{"formula": "B in Si(001) at +3% strain under As at Δμ = −0.1 eV", "xc": "VASP (PBE)", "surface free energy [J/m²]": 0.519, "Δμ at which the surface clears [eV]": -0.829, "mean surface stress [N/m]": 1.67, "distance in Δμ to the closest phase boundary [eV]": 0.66, "segregation energy E_seg [eV]": 0.188}